r²SCAN predicts that Ca4BiTe2I in I4/mmm has a r2SCAN gap without SOC of 1.33 eV.

r²SCAN gives CsLiHfF6 in #163 a r2SCAN gap without SOC of 7.92 eV.

r²SCAN predicts that Cd3GeSe2F6 in #12 has a r2SCAN gap without SOC of 2.47 eV.

r²SCAN predicts that Rb4SnGeSe6 in P1 has a r2SCAN gap without SOC of 2.16 eV.

r²SCAN predicts that Zn2SnGeP4 in I-4 has a r2SCAN gap without SOC of 1.40 eV.

r²SCAN gives Na3AgS2 in #72 a r2SCAN gap without SOC of 2.68 eV.

r²SCAN gives Ca2SBr2 in #166 a r2SCAN gap without SOC of 3.90 eV.

r²SCAN gives SbAsP2 in Cm a r2SCAN gap without SOC of 0.18 eV.

r²SCAN gives KAgTiTe3 in #11 a r2SCAN gap without SOC of 0.09 eV.

r²SCAN predicts that Sn6NbOF15 in #9 has a r2SCAN gap without SOC of 3.13 eV.

r²SCAN predicts that K3GaSb2 in #72 has a r2SCAN gap without SOC of 0.99 eV.

Experiment gives NaSbO3 (R-3) a band gap of 3.6 eV (ilmenite). r²SCAN gives brizziite (NaSbO3) a r2SCAN gap without SOC of 3.61 eV.

r²SCAN gives Tl2AgAsCl6 in #87 a r2SCAN gap without SOC of 1.73 eV.

r²SCAN gives Rb3AsF6 in #146 a r2SCAN gap without SOC of 5.48 eV.

r²SCAN gives Pb3(SeO3)2I2 in #15 a r2SCAN gap without SOC of 3.16 eV.

r²SCAN predicts that PtAu2F8 in #2 has a r2SCAN gap without SOC of 0.22 eV.

r²SCAN predicts that Li2Tl(CO3)(PO4) in #11 has a r2SCAN gap without SOC of 2.14 eV.

r²SCAN predicts that HgAlCl4 in #2 has a r2SCAN gap without SOC of 3.16 eV.

r²SCAN predicts that CsTlSiTe2S in C2/m has a r2SCAN gap without SOC of 2.00 eV.

r²SCAN gives B18H16S2 in P21/c a r2SCAN gap without SOC of 4.31 eV.

r²SCAN gives CsSnSbF6 in #143 a r2SCAN gap without SOC of 4.62 eV.

r²SCAN gives Rb4Ca3F10 in #139 a r2SCAN gap without SOC of 7.00 eV.

r²SCAN gives Ba9Nb2(N3)N9 in P-1 a r2SCAN gap without SOC of 1.53 eV.

r²SCAN gives PbTeO4 in #15 a r2SCAN gap without SOC of 2.45 eV.

r²SCAN gives Cs3IO5 in Cmcm a r2SCAN gap without SOC of 2.80 eV.

r²SCAN gives Tl5BrF4 in #12 a r2SCAN gap without SOC of 2.08 eV.

r²SCAN predicts that Tl2YScTe4 in P2/m has a r2SCAN gap without SOC of 0.37 eV.

r²SCAN predicts that Mg3Mo2O8(OH)2 in #14 has a r2SCAN gap without SOC of 4.52 eV.

r²SCAN predicts that Sb4O2S3 in #2 has a r2SCAN gap without SOC of 0.78 eV.

r²SCAN gives HgZnSeS in R3m a r2SCAN gap without SOC of 0.65 eV.

r²SCAN gives C11H12O3 in C2 a r2SCAN gap without SOC of 2.50 eV.

r²SCAN predicts that In(SeO4)F in #12 has a r2SCAN gap without SOC of 3.35 eV.